{"compound": "monoclinic HfO2", "space_group": "P21/c", "system": "interstitial Fe, charge 0, spin 1, about C1 symmetry, nucleus: Hf with 7 O at 2.09 to 2.25 Å and 1 Fe at 2.62 Å, 2.62 Å from the atom with the most spin", "method": "DD-PBE0 on HSE06 geometries", "remark": "hardly checked against measurements for such a metal; the orbital term is left out, and may be large; the isotropic part lacks core polarization", "A_iso(¹⁷⁷Hf) [MHz]": -10.8, "axial hyperfine constant b of hafnium-177 with A∥ = a + 2b [MHz]": -1.19}